DFT results

compound	symmetry	system	functional	remark	result
ordered Cd$_{0.6}$Hg$_{0.4}$Te	R3m	-	OFR2	doubtful: it includes the strain energy of another functional's geometry	formation energy -0.3 eV per atom
Lu3Pd6AgAu2	C2/m	-	HSE12s	-	DOS near E$_{F}$ (about ±0.4 eV) 0.222 states/eV per atom; mixing energy relative to LuPd$_{2}$Ag and LuPd$_{2}$Au in the P4/mmm structure -0.582 meV/atom
Na3WO3F3	R3	-1.2% uniaxial strain along [0001]	AM05	-	cell volume per atom 14 Å³ per atom
Mg3Hf4Zr2	P-1	at 1 GPa	DFT-r2SCAN	-	longest Mg bond length in the first coordination shell 3.222 Å; ΔV/V$_{0}$ -1.224 %
Ti$_{3}$Fe$_{2}$Ga$_{3}$	P$\bar{6}$2m	-	PBEsol+DMFT	-	calculated band gap E$_{g}$ 0.0 eV
Ta$_{2}$AgAl$_{5}$	P4/mmm	-	BEEF-vdW	-	DOS near E$_{F}$ (about ±0.2 eV) 0.582 states/eV per atom
LiCa$_{2}$Mg$_{3}$Au$_{6}$	Cmmm	-	OFR2	-	cell volume per atom 19 Å³ per atom
In$_{5}$AlN$_{4}$As$_{2}$	P3m1	-	DFT-r2SCAN	-	min. optical phonon freq. at Γ (imag. as negative) 25.45 cm^-1
GdSnC	P4/nmm	-	DFT-PBEsol	-	DOS near E$_{F}$ (about ±0.2 eV) 0.606 states/eV per atom; maximum atom-resolved spin moment 6.787 μ_B
ordered AlP$_{0.8}$As$_{0.2}$	I$\bar{4}$	-	DFT-HSE06	-	calculated band gap E$_{g}$ 2.2 eV
Al2PtPd	P4/mmm	-	DFT-r2SCAN	-	DOS near E$_{F}$ (about ±0.2 eV) 0.314 states/eV per atom; ⟨v$_{F}$⟩ 9.795 10⁵ m/s
Mg2CdZnO4	R3m	-	rVV10	-	reciprocal of the direction-averaged inverse hole effective mass 1.173 m₀